Task: estimate the PET-OMat-S (machine-learned potential) result for V₈Rh [I4/mmm] (+2.4% uniaxial strain along [001]).
Answer: mean atomic volume 14 Å^3/atom

Task: estimate the DFT (PBEsol) result for YGeNO₂ [Imma].
Answer: mean atomic volume 11 Å^3/atom

Task: estimate the DFT (PBEsol) result for ordered AlAs₀.₂Sb₀.₈ [Imm2].
Answer: mean atomic volume 28 Å^3/atom

Task: estimate the AM05 result for GaAl₂BN₄ [I-4].
Answer: mean atomic volume 9 Å^3/atom

Task: estimate the DFT (PBEsol) result for BaPt₂In₂ [I4/mmm].
Answer: mean atomic volume 24 Å^3/atom

Q: What does DFT-LDA give for Tl₂SnSTe₂ [P3m1]?
A: The mean atomic volume is 27 Å^3/atom.

Q: What does HSE06 hybrid DFT give for ordered W₀.₅Mo₀.₅Pt₂ [P4/mmm] (+0.8% uniaxial strain along [001])?
A: The mean atomic volume is 15 Å^3/atom.

Q: What does DFT (PBEsol) give for RaPbSe₂ [R-3m]?
A: The mean atomic volume is 33 Å^3/atom.